Simulation summary

ordered Cd0.5Zn0.5S in No. 156, (11-20) slab, film 4.0 angstroms in thickness; HSE06@PBE; ionization energy: 7.06 eV